Calculated properties

Fe2PtCo in Pmmm, (110) surface plane, film thickness 6.3 Å by PBEsol (remark: doubtful) => degree of spin polarisation around EF -63.91 %
CoAg2Cu in P4mm, (110) surface plane, film thickness 5.8 Å by PBEsol => degree of spin polarisation around EF -60.22 %, largest single-site spin moment (m_max) 1.799 μB
WVS2Se2 in P-6m2, neutral vacancy on the W sublattice (v_W), supercell size: 24 atoms by PBE+D3(BJ) => degree of spin polarisation around EF -11.68 %, total magnetization of the cell 2.456 μB, largest single-site spin moment (m_max) 0.595 μB
LiMgPdSn-type MnFeCoSi, neutral vacancy on the Mn sublattice (V_Mn), supercell size: 32 atoms by LDA => degree of spin polarisation around EF 13.84 %, total magnetization of the cell 28.92 μB, largest single-site spin moment (m_max) 2.497 μB
Fe2CoAu in Pmmm, (110) surface plane, film thickness 4.3 Å by PBE (remark: doubtful) => degree of spin polarisation around EF -68.61 %
MoCoSi in F-43m, (110) surface plane, film thickness 3.9 Å by PBEsol (remark: doubtful) => degree of spin polarisation around EF -7.10 %
ordered MnSi0.75Ge0.25 in R3 by PBEsol (remark: doubtful: the average over energy may be far from the value at the Fermi level itself, and can even change the other way) => degree of spin polarisation around EF -21.16 %
Fe3Pt, thin film exposing the (111) face, about 9 Å thick, with nickel in place of the outermost iron by PW91 (remark: doubtful) => degree of spin polarisation around EF -70.58 %
niobium nitride (NbN), thin film exposing the (11-20) face, about 7 Å thick, with vanadium in place of the outermost niobium by PBEsol => degree of spin polarisation around EF 14.54 %
PdNi in P-6m2, (11-20) surface plane, film thickness 4.1 Å by PBE => degree of spin polarisation around EF -71.13 %, largest single-site spin moment (m_max) 0.962 μB
Ni6CuAu5 in Pmm2 by PBE (remark: doubtful) => degree of spin polarisation around EF -38.63 %
B20-type manganese monogermanide, (001) surface plane, film thickness 4.7 Å by PBEsol => degree of spin polarisation around EF -24.63 %, largest single-site spin moment (m_max) 2.701 μB
CoPd in R-3m, (11-20) surface, 7.9 Å film by PBEsol (remark: doubtful) => degree of spin polarisation around EF -77.07 %
TiNbO4 in I-4m2, (100) surface plane, film thickness 5.9 Å by r2SCAN (remark: doubtful) => degree of spin polarisation around EF 35.30 %
cubic potassium hexabromoosmate, substitutional Se on the Br site (Se_Br), 1 of 24 replaced by LDA => degree of spin polarisation around EF -37.66 %, total magnetization of the cell 4.895 μB, largest single-site spin moment (m_max) 1.349 μB
CoAgAl2 in P4/mmm, (110) surface plane, film thickness 4.0 Å by LDA (remark: doubtful) => degree of spin polarisation around EF -6.04 %, largest single-site spin moment (m_max) 0.134 μB
CoFe in P-6m2, (11-20) surface plane, film thickness 7.5 Å by PBE (remark: doubtful) => degree of spin polarisation around EF -72.47 %
CoPd2Ni3 in Amm2, (010) surface, 3.7 Å film by PBE => degree of spin polarisation around EF -73.61 %, largest single-site spin moment (m_max) 2.055 μB
Sr2HfRuO6 in I4/m, substitutional K on the Sr site (K_Sr), 1 of 6 replaced by PBEsol => degree of spin polarisation around EF -45.91 %
L10 NiFe, (110) surface plane, film thickness 10.5 Å by LDA (remark: doubtful) => degree of spin polarisation around EF -40.61 %
NaCrN2 in I-42d by PBE (remark: doubtful) => degree of spin polarisation around EF 45.37 %
iron(III) oxide (Fe2O3) in R-3c, (10-11) surface plane, film thickness 7.8 Å by PBEsol => degree of spin polarisation around EF -55.18 %
nickel(II) oxide (NiO) in Fm-3m by optB86b-vdW (remark: not the ground state) => degree of spin polarisation around EF -14.50 %
InTiAs2 in P3m1 by PBE (remark: doubtful) => degree of spin polarisation around EF 50.41 %